First-principles data

one HCl molecule on free-standing nanoporous monolayer h-BN (one six-atom ring removed, 6 rim atoms each terminated by one H)
functional: transition-state theory on r2SCAN+rVV10
remark: not checked against measurements; rough, by a factor of ten or more; no tunnelling
log10(rate/s⁻¹) for single-pore barrier crossing from the gas (p = 1 bar, T = 25 °C): -26.7
log10 of the frequency factor in s⁻¹ for passage through a single pore from the gas at 1 bar, 25 °C: 3.9
log10(rate/s⁻¹) for single-pore barrier crossing from the gas (p = 1 bar, T = 400 °C): -9.1
log10 of the frequency factor in s⁻¹ for passage through a single pore from the gas at 1 bar, 400 °C: 4.5

one HF molecule on free-standing graphene with a six-atom hole (one ring) whose 6 rim atoms each carry one H
functional: transition-state theory on r2SCAN+rVV10
remark: not checked against measurements; rough, by a factor of ten or more; no tunnelling
log10(rate/s⁻¹) for single-pore barrier crossing from the gas (p = 1 bar, T = 25 °C): -6.5
log10 of the frequency factor in s⁻¹ for passage through a single pore from the gas at 1 bar, 25 °C: 4.5
log10(rate/s⁻¹) for single-pore barrier crossing from the gas (p = 1 bar, T = 400 °C): 0.2
log10 of the frequency factor in s⁻¹ for passage through a single pore from the gas at 1 bar, 400 °C: 5.0

single CO2 molecule interacting with a perfect freestanding hexagonal SiO2 bilayer
functional: transition-state theory on rev-vdW-DF2 on r2SCAN+rVV10 geometries
remark: not checked against measurements; rough, by a factor of ten or more; no tunnelling
log10(rate/s⁻¹) for single-pore barrier crossing from the gas (p = 1 bar, T = 25 °C): -9.0
log10(rate/s⁻¹) for single-pore barrier crossing from the gas (p = 1 bar, T = 400 °C): -1.5

single He atom on freestanding 1L h-BN with one V_N defect, the relaxed defect's two sides differ, and one is called the upper
functional: transition-state theory on HSE06-D3(BJ) on r2SCAN+rVV10 geometries
remark: not checked against measurements; rough, by a factor of ten or more; no tunnelling
log10(rate/s⁻¹) for single-pore barrier crossing from the gas (p = 1 bar, T = 25 °C): -55.7
log10(rate/s⁻¹) for single-pore barrier crossing from the gas (p = 1 bar, T = 400 °C): -20.9